Q: What does MACE-MPA-0 (machine-learned potential) give for PdPt$_{3}$Ta$_{6}$Zr$_{6}$ in R3?
A: The formation energy is -0.36 eV per atom.